Calculated properties

Task: estimate the DFT (PBEsol) result for otavite (cadmium carbonate).
Answer: hole effective mass m_h* harmonically averaged over directions 1.641 mₑ

Q: What does SevenNet-0 (machine-learned potential) give for a neutral vacant Sn site in SnSiO4 (space group #141) (36-atom supercell, referenced to the pure elements)?
A: The formation energy E_f is 11.04 eV.

Task: estimate the r2SCAN+rVV10 result for Bi incorporated on the Si sublattice in β-silicon nitride (1-in-12 replacement) (remark: doubtful).
Answer: total magnetic moment per cell 0.500 Bohr magnetons and maximum local spin moment 0.103 Bohr magnetons

Task: estimate the DFT (PBEsol) result for Ag substituting for Si in β-cristobalite SiO2 (space group I-42d) (1 in 8).
Answer: total magnetic moment per cell 3 Bohr magnetons and maximum local spin moment 0.746 Bohr magnetons

Task: estimate the PET-MAD-S 1.6 (machine-learned potential) result for Sn2Hf (0001) (space group #180) (5.1 Å slab).
Answer: surface formation energy 1.22 J m-2

Q: What does r2SCAN meta-GGA give for a neutral vacant Te site in Pb2TeS (space group #166) (28-atom supercell)?
A: The average outward relaxation of the first-neighbor shell around the defect is -0.115 Å and the largest host-atom relaxation distance is 0.146 Å.

Task: estimate the r2SCAN meta-GGA result for a (110)-cut slab of indium phosphide (about 8 Å thick, with nitrogen in place of the outermost phosphorus).
Answer: E_vac − E_CBM 4.75 eV

Task: estimate the DFT-LDA result for In incorporated on the Si sublattice (6-fold site) in Ge2SiN4 (space group #160) (1-in-4 replacement) (remark: doubtful).
Answer: total magnetic moment per cell 0.486 Bohr magnetons and maximum local spin moment 0.079 Bohr magnetons

Task: estimate the r2SCAN meta-GGA result for BiVO4 (space group P4/nbm).
Answer: hole effective mass m_h* harmonically averaged over directions 0.472 mₑ, G_Hill 48.38 GPa, aggregate Young's modulus Y (VRH) 129.8 GPa, single-crystal elastic constant C11 181.5 GPa, single-crystal elastic constant C12 98.23 GPa and single-crystal elastic constant C13 112.7 GPa

Q: What does TPSS give for a neutral vacant Fe site in Ni6PtFe (space group #123) (32-atom supercell)?
A: The density of electronic states g(E) within roughly 0.4 eV on either side of the Fermi level is 1.208 states/eV per atom, the degree of spin polarisation around E_F is -55.45 %, the total magnetic moment per cell is 25.26 Bohr magnetons and the maximum local spin moment is 2.900 Bohr magnetons.

Task: estimate the DFT-LDA result for P incorporated on the O sublattice (next to 3 Cu and 1 Zn) in ZnCuO2 (space group #156) (1-in-18 replacement).
Answer: density of electronic states g(E) within roughly 0.4 eV on either side of the Fermi level 0.624 states/eV per atom

Q: What does DFT-LDA give for C incorporated on the N sublattice in aluminum nitride (12.5% C substitution)?
A: The total magnetic moment per cell is 1 Bohr magnetons and the maximum local spin moment is 0.371 Bohr magnetons.

Q: What does HSE06@PBE give for a (001)-cut slab of cesium iodide (about 12 Å thick, with rubidium in place of the outermost cesium)?
A: The theoretical VBM–CBM gap is 4.57 eV.

Task: estimate the PET-OMat-S (machine-learned potential) result for Pd2Ir (space group #65) (remark: without LO-TO splitting).
Answer: highest optical phonon frequency at Γ 212 cm^-1

Q: What does HSE06 hybrid DFT give for a sheet of TaVO5 (space group P21/m) (2 layers)?
A: The ionization potential (IP) is 9.63 eV.

Task: estimate the PBE+D3(BJ) result for Pt4Se4TeS3 (space group P3m1).
Answer: theoretical VBM–CBM gap 0.00 eV